First-principles data

| crystal | symmetry | lab value | theory | ρ_calc [g/cm^3] | mean distance to the closest neighbouring atom [Å] | lattice constant a [Å] | unit-cell parameter c [Å] | mean bond length between the I site and its 3 nearest neighbours [Å] |
|---|---|---|---|---|---|---|---|---|
| MgI₂ | R3̄m, No. 166 | MgI2 (P-3m1): density 4.4 g/cm³ | r²SCAN+D3(BJ) | 4.476 | 2.917 | 4.149 | 20.76 | 2.917 |